Simulation summary

cesium lead iodide (CsPbI3) (space group Cmcm, orthorhombic), temperature: 200; r2SCAN+rVV10; c-axis phonon thermal conductivity κph at T = 200 K (Boltzmann transport equation, r²SCAN meta-GGA): 0.84 W/(m K)